First-principles data

crystal; symmetry; functional; result
ScZnPS; P6_3mc; hybrid DFT (HSE06); computed direct gap Eg^dir 2.27 eV
(CO2)(Cl2); R-3m; r2SCAN+D4; "volumetric mass density 1.87 g/cm3; energy above the convex hull of competing phases 23 meV/atom"
ZnSiP2; P-4m2; r2SCAN+rVV10; volume 18.7 Å3/atom
YbCl2; P4_2/mnm; DFT (r2SCAN); magnetization M 0.00 Bohr magnetons per atom
Mn2Pd; I4/mmm; DFT (r2SCAN); "volumetric mass density 8.05 g/cm3; energy above the convex hull of competing phases 21 meV/atom; crystal binding energy relative to isolated atoms 3.86 eV atom⁻¹; density of states at the Fermi level 0.67 per eV per atom"
Nb3Ni2Si; Fd-3m; DFT (r2SCAN); "volumetric mass density 8.12 g/cm3; energy above the convex hull of competing phases 51 meV/atom; crystal binding energy relative to isolated atoms 5.97 eV atom⁻¹; density of states at the Fermi level 0.71 per eV per atom"
NaGaH4; Cmcm; DFT (r2SCAN); volume 11.2 Å3/atom
Mn5Co10Sn2Sb3; C2/m; DFT (r2SCAN); "volumetric mass density 9.21 g/cm3; energy above the convex hull of competing phases -2 meV/atom; crystal binding energy relative to isolated atoms 4.04 eV atom⁻¹; density of states at the Fermi level 0.23 per eV per atom"